{"formula": "AlB2N4Sc", "sg": "Pm", "xc": "DFT (PBEsol)", "mean electronic relative permittivity": 6.147, "long-wavelength refractive index (mean over directions)": 2.479}
{"formula": "GaInN4ScY", "sg": "Pm", "xc": "DFT (PBEsol)", "mean electronic relative permittivity": 7.095, "long-wavelength refractive index (mean over directions)": 2.664}
{"formula": "AgAlTe2", "sg": "P-4m2", "xc": "SG4", "remark": "doubtful", "mean electronic relative permittivity": 9.517, "long-wavelength refractive index (mean over directions)": 3.085}
{"formula": "AuLaSe2", "sg": "C2/m", "xc": "DFT (PBEsol)", "remark": "doubtful", "mean electronic relative permittivity": 8.948, "long-wavelength refractive index (mean over directions)": 2.991}
{"formula": "CaK2S4Zr", "sg": "P2/m", "xc": "DFT (PBEsol)", "remark": "doubtful", "mean electronic relative permittivity": 5.579, "long-wavelength refractive index (mean over directions)": 2.362}
{"formula": "Al4BaO8Sr", "sg": "P-31m", "xc": "r2SCAN+D4", "mean electronic relative permittivity": 2.931, "long-wavelength refractive index (mean over directions)": 1.712, "birefringence (extraordinary less ordinary index)": -0.025}
{"formula": "BaMgF4", "sg": "Cmc21", "xc": "r2SCAN+D3(BJ)-ATM", "mean electronic relative permittivity": 2.226, "long-wavelength refractive index (mean over directions)": 1.492, "experiment": "refractive index = 1.4742 (single crystal, at 532 nm, greatest principal value, 298 K)"}
{"formula": "cubic spinel CdIn2O4", "xc": "r2SCAN+D3(BJ)-ATM", "mean electronic relative permittivity": 4.376, "long-wavelength refractive index (mean over directions)": 2.092, "birefringence (extraordinary less ordinary index)": 0.000}
{"formula": "CdMg2S2Te3Zn2", "sg": "Cm", "xc": "DFT (r2SCAN)", "mean electronic relative permittivity": 5.893, "long-wavelength refractive index (mean over directions)": 2.428}
{"formula": "Cl4Cs2I2Th", "sg": "C2/m", "xc": "DFT (r2SCAN)", "mean electronic relative permittivity": 2.938, "long-wavelength refractive index (mean over directions)": 1.714}
{"formula": "ClO2SbSr", "sg": "Cmcm", "xc": "DFT (r2SCAN)", "mean electronic relative permittivity": 3.820, "long-wavelength refractive index (mean over directions)": 1.954}
{"formula": "O5Ta2", "sg": "Pmmn", "case": "(001) in-plane biaxial strain of +1.5%", "xc": "DFT (r2SCAN)", "mean electronic relative permittivity": 4.903, "long-wavelength refractive index (mean over directions)": 2.214, "experiment": "unstrained O5Ta2 (phase not stated): electronic permittivity = 4.84 (refractive index squared), refractive index = 2.24 (single crystal, at 514.5 nm)"}
{"formula": "Fr2I6MgZn", "sg": "P-3m1", "xc": "DFT (PBEsol)", "mean electronic relative permittivity": 4.205, "long-wavelength refractive index (mean over directions)": 2.050, "birefringence (extraordinary less ordinary index)": 0.025}
{"formula": "Mg3PbSe6Zn2", "sg": "Cm", "xc": "DFT (r2SCAN)", "mean electronic relative permittivity": 6.340, "long-wavelength refractive index (mean over directions)": 2.518}
{"formula": "Cd2InNaS2Se2", "sg": "Fmm2", "xc": "DFT (r2SCAN)", "mean electronic relative permittivity": 5.240, "long-wavelength refractive index (mean over directions)": 2.289}
{"formula": "ferroelectric LiTaO3", "sg": "R3c", "xc": "r2SCAN+D3(BJ)", "mean electronic relative permittivity": 4.628, "long-wavelength refractive index (mean over directions)": 2.151, "birefringence (extraordinary less ordinary index)": 0.009, "experiment": "electronic permittivity = 4.75 (single crystal, at 500 nm, along c, square of index near 500 nm, not long-wavelength limit), refractive index = 2.1834 (single crystal, at 600 nm), size of the birefringence = 0.006 (single crystal, at 589 nm)"}
{"formula": "HfO6SiZn2", "sg": "R3", "xc": "DFT (LDA)", "mean electronic relative permittivity": 4.497, "long-wavelength refractive index (mean over directions)": 2.121, "birefringence (extraordinary less ordinary index)": -0.033}
{"formula": "Se3Y2", "sg": "C2/c", "xc": "DFT (r2SCAN)", "mean electronic relative permittivity": 6.482, "long-wavelength refractive index (mean over directions)": 2.546}
{"formula": "Br3Cl2Cs2ITh", "sg": "Fmm2", "xc": "DFT (PBEsol)", "mean electronic relative permittivity": 3.208, "long-wavelength refractive index (mean over directions)": 1.791}
{"formula": "Ba2CaO6W", "sg": "C2/m", "xc": "AM05", "mean electronic relative permittivity": 4.513, "long-wavelength refractive index (mean over directions)": 2.124}
{"formula": "O5Sb2Si", "sg": "Cmc2_1", "xc": "EV93", "mean electronic relative permittivity": 4.548, "long-wavelength refractive index (mean over directions)": 2.133}
{"formula": "MgO2Sn", "sg": "I4mm", "xc": "DFT (PBEsol)", "mean electronic relative permittivity": 4.336, "long-wavelength refractive index (mean over directions)": 2.082, "birefringence (extraordinary less ordinary index)": 0.001}
{"formula": "CaO3Zr", "sg": "R-3", "xc": "DFT (LDA)", "mean electronic relative permittivity": 4.141, "long-wavelength refractive index (mean over directions)": 2.035, "birefringence (extraordinary less ordinary index)": -0.141, "experiment": "CaO3Zr (orthorhombic perovskite, Pnma): refractive index = 2.06 (at 589 nm, greatest principal value)"}
{"formula": "La2NaNbO6", "sg": "R3", "xc": "DFT (r2SCAN)", "mean electronic relative permittivity": 4.280, "long-wavelength refractive index (mean over directions)": 2.069, "birefringence (extraordinary less ordinary index)": -0.062}
{"formula": "AuGaSe2", "sg": "P4_2/m", "xc": "DFT (r2SCAN)", "mean electronic relative permittivity": 4.975, "long-wavelength refractive index (mean over directions)": 2.230, "birefringence (extraordinary less ordinary index)": 0.155}
{"formula": "GaO3Si", "sg": "P-31m", "xc": "DFT (PBEsol)", "mean electronic relative permittivity": 3.520, "long-wavelength refractive index (mean over directions)": 1.876, "birefringence (extraordinary less ordinary index)": 0.075}
{"formula": "In2MgO6Zn2", "sg": "R3m", "case": "(11-20) in-plane biaxial strain of -1%", "xc": "DFT (PBEsol)", "remark": "doubtful", "mean electronic relative permittivity": 4.679, "long-wavelength refractive index (mean over directions)": 2.163}
{"formula": "BrClH2Li4O2", "sg": "Pm", "xc": "r2SCAN+D3(BJ)-ATM", "mean electronic relative permittivity": 2.779, "long-wavelength refractive index (mean over directions)": 1.667}
{"formula": "Cd2Mg2SeTe3", "sg": "P3m1", "case": "+3% [1-100]/[11-20] shear strain", "xc": "DFT (PBEsol)", "remark": "doubtful", "mean electronic relative permittivity": 6.767, "long-wavelength refractive index (mean over directions)": 2.601}
{"formula": "SnHfO3", "sg": "R3m", "case": "started as R3c", "xc": "DFT (PBEsol)", "mean electronic relative permittivity": 5.823, "long-wavelength refractive index (mean over directions)": 2.413, "birefringence (extraordinary less ordinary index)": -0.086}
{"formula": "Al2AsGaIn2P4", "sg": "Imm2", "xc": "DFT (PBEsol)", "remark": "doubtful", "mean electronic relative permittivity": 10.31, "long-wavelength refractive index (mean over directions)": 3.211}
{"formula": "AsBiCaO6", "sg": "P312", "xc": "DFT (PBEsol)", "mean electronic relative permittivity": 4.371, "long-wavelength refractive index (mean over directions)": 2.091, "birefringence (extraordinary less ordinary index)": -0.360}